Computed values

At the r2SCAN+U level, thallium cobalt fluoride (TlCoF3) in Pm-3m shows a net magnetic moment μ of 0.00 μ_B/atom.